DFT results

MACE-MPA-0 (machine-learned potential) predicts that Ir3Pt2Al5 [P4/mmm] (+2% biaxial strain in the (001) plane, other dimensions held) has an E_strain of 16.41 meV per atom and a direction-averaged in-plane stress σip (positive for tension) of 8.746 GPa.
MACE-MPA-0 (machine-learned potential) gives Rb2Li2ZrS4 [C2] a transverse sound velocity vt of the polycrystalline aggregate of 1.649 km/s and an elastic Debye temperature θD of 179.8 K.
rMS-RPBEl predicts that cubic SrVO3 [Pm-3m] (+6.75% shear strain between [110] and [001]) has an electronic DOS in a window of about ±0.2 eV centered on the Fermi energy of 0.300 states/eV per atom, a spin polarization ratio near the Fermi energy of 96.25 %, a largest local spin magnetic moment μ_spin of 1.036 Bohr magnetons, an E_strain of 18.93 meV per atom and a shearing stress (τ) of 7.771 GPa.
DFT-r2SCAN predicts that Nb3W4Mo [I4/mmm] (I4/mmm order with 42% unlike pairs) has a V/N of 17 Å3/atom.
HISS predicts that ScAgCu4 [F-43m] has an electronic DOS in a window of about ±0.2 eV centered on the Fermi energy of 0.425 states/eV per atom.
HSE06+D3(BJ) gives C2H12F6N2Si [C2/c] a calculated bandgap energy of 9.1 eV.
DFT-PBEsol gives In4GaAs3Bi2 [Imm2] (on the lattice of In4GaAs3Sb2) an electronic DOS in a window of about ±0.2 eV centered on the Fermi energy of 0.501 states/eV per atom.
r2SCAN+D3(BJ) predicts that C12H16Cl2AuN4O2 [P-1] (at 2 GPa) (remark: doubtful: the average over energy may be far from the value at the Fermi level itself, and can even change the other way) has an electronic DOS in a window of about ±0.4 eV centered on the Fermi energy of 0.073 states/eV per atom.
B1WC predicts that Ba2VInAl2S8 [P-42m] (on the lattice of Sr2VInAl2S8) has a largest local spin magnetic moment μ_spin of 1.867 Bohr magnetons.
DFT-HSE06 predicts that Ni3Ag [Pmm2] (remark: doubtful) has a ΔHf of 0.1 eV atom⁻¹.
SevenNet-l3i5 (machine-learned potential) predicts that Cu2ZnGaTe4 [I-4] (-0.5% uniaxial strain along [100]) has an E_strain of 0.102 meV per atom and a tension-positive uniaxial stress of -0.231 GPa.
MACE-MPA-0 (machine-learned potential) gives Fe4CoSn2 [R-3m] (remark: without LO-TO splitting) a highest optical phonon frequency at Γ of 221 1/cm.
MS0 predicts that HfNb3Pt4Si4 [Pm] has an electronic DOS in a window of about ±0.4 eV centered on the Fermi energy of 0.482 states/eV per atom.
DFT-r2SCAN predicts that Ti6CoCu [I4/mmm] has a ΔHf of -0.1 eV atom⁻¹.
DFT-HSE06 gives Pb5MgSe3Te3 [P3m1] a calculated bandgap energy of 0.8 eV.
DFT-r2SCAN gives BaLaNO [Pca21] a conduction-band effective mass of 0.45 m0.
DFT-HSE06 gives CdHg3S4 [P-43m] (+3% biaxial strain in the (110) plane, other dimensions held) a calculated bandgap energy of 0.6 eV.
PET-OMat-S (machine-learned potential) predicts that TiNb3Co7Ag [R3m] (remark: without LO-TO splitting) has a highest optical phonon frequency at Γ of 365 1/cm.
PET-OMAD-S+D3(BJ) (machine-learned potential) gives Na2MgI4 [Cmmm] (remark: without LO-TO splitting) a highest optical phonon frequency at Γ of 233 1/cm.
PET-OMat-S (machine-learned potential) predicts that IrCoCu2Al6 [P3m1] has a Hill shear modulus of 72.94 GPa, a Young's modulus (Voigt–Reuss–Hill average) of 183.3 GPa, an elastic stiffness c11 of 214.7 GPa, an elastic stiffness c12 of 84.29 GPa, an elastic stiffness c13 of 65.59 GPa and an elastic stiffness c33 of 270.1 GPa.
DFT-r2SCAN predicts that Cs2LiCoC6N6 [Fm-3m] has a ΔHf of -0.3 eV atom⁻¹.
PET-OMat-S (machine-learned potential) predicts that Ti3VO8 [C222] (-2.25% biaxial strain in the (100) plane) has an E_strain of 7.570 meV per atom and a direction-averaged in-plane stress σip (positive for tension) of -4.668 GPa.
DFT-r2SCAN gives MgCd3O4 [P-4m2] a calculated bandgap energy of 0.6 eV.
DFT-r2SCAN gives CrPtPd6 [P4/mmm] a total magnetic moment per atom of 0.3 μB per atom.